DFT results

We ran optB88-vdW//rev-vdW-DF2 on the reaction Rh(MeCp)(chd)* → Rh(MeCp)* + chd* on Rh(211) precovered with 7.9 O per nm² (1.78 nm² cell, chd: 1,3-cyclohexadiene) (remark: the same calculation in rev-vdW-DF2 missed its lab check on clean surfaces' barriers; the barrier may be too high, as the path starts above the reactants' lowest state; the surface itself rearranges; the layer rearranges into a higher form than its reference, and a lower one may exist; it binds differently on the clean surface; the clean surface's value is doubtful) and found that its TS energy shift, covered minus clean surface, gas-referenced is 2.57 eV. When ZrN [Fm-3m] (constant hydrostatic P = 4 GPa, tension ∥ [111], other σ_ij relaxed, σ and ε referenced to the state under P alone) is calculated with RPBE (remark: past the first instability in r2SCAN), the true stress in tension at 37.5% strain is 86.3 GPa, the true stress in tension at 40% strain is 87.6 GPa, the true stress in tension at 42.5% strain is 88.1 GPa, the true stress in tension at 45% strain is 87.3 GPa and the true stress in tension at 47.5% strain is 85.6 GPa. When the aqueous oxidation of the Si-Ge bond of SiH3-GeH3 (a cluster model of SiGe) by H2O2 with HCl (3 further explicit waters, etchant at 1 mol/L, its parts already together, one-step oxidation) is calculated with ωB97M-V/SMD//B3LYP-D4 (remark: this method missed its lab check), the Gibbs energy change ΔG for forming the prereaction complex from the separated reactants at 25 °C is 29.9 kJ/mol, the G_TS − G_reactants (separated reactants) for forming Si-O and Ge-O, breaking Si-Ge and O-O and transferring 2 H, at 25 °C is 131.1 kJ/mol and the G_rel of the product complex (25 °C, reference: infinitely separated reactants) is -412.2 kJ/mol. When Te(As)-Be(Ga) in CuAu-type In0.5Ga0.5As (In and Ga in alternate (001) planes (the real alloy is mostly random), charge 0, atom: Be with 3 As at 2.27 to 2.29 Å and 1 Te at 2.56 Å, part of the defect) is calculated with DFT (r2SCAN), the Be Bader charge q (ground state) is 1.54 e.